Calculated properties

Ag1 Na3 O12 Sb2 Ta2 (R3, #146) | PBEsol | hole conductivity effective mass (directional harmonic mean) 2.198 m0
Co1 Fe2 Ni2 Pt3 (R3m, #160) | EAM (force field) | C44 50.74 GPa | ω_max(Γ) of the simulation cell 286.3 cm-1
(010)-oriented Al5 In1 N6 surface (C2/m, #12), t_film = 4.4 Å | PBEsol | workfunction 4.46 eV
La3ScGa2Te9 (P31m) | PBE+D3(BJ) | ρ 5.419 g/cm3 | mean nearest-neighbour (NN) spacing 2.837 Å | unit cell dimension a 7.736 Å | unit-cell edge length c 10.34 Å | average bond length from Sc to its 4 closest atoms 2.844 Å | average bond length from Ga to its 4 closest atoms 2.690 Å
Cd1 Mg1 S1 Te1 (P3m1, #156), +1% biaxial strain in the (0001) plane, indexed on the ordered cell | MS2 | theoretical largest gap near EF 1.067 eV | theoretical occupied-unoccupied gap 1.067 eV
BP (R-3m), (11-20) surface, 9.7 Å film | PBE | mean nearest-neighbour (NN) spacing 1.825 Å | distance between the top and bottom atomic planes of the slab 8.402 Å | shortest interatomic distance 1.656 Å
ScIn6GaO12 (R3) | MACE-MPA-0 (machine-learned potential) | transverse elastic wave velocity in the polycrystal 3.123 km/s | Debye temperature from elastic constants 446.8 K
Ni3 Pt2, thin film exposing the (100) face, thickness ≈ 8 Å, indexed as {211} in the underlying cubic cell, Pd substituted for the outermost Pt | PBE | workfunction 4.86 eV